First-principles data

Formula & Symmetry & Method & Result \\
\hline
Co1 Cr1 Ru1 Si1 & No. 216 & DFT-r2SCAN & maximum local magnetic moment 2.00 μ_B; magnetization 0.73 T; abs(P(EF)) 100 %; energetic preference for ferromagnetism over the lowest-lying alternative ordering 29 meV per magnetic atom \\
Cd4 Cl4 Cu1 H3 O4 & No. 156 & r2SCAN+rVV10 & formation energy from the elements -1.21 eV atom⁻¹ \\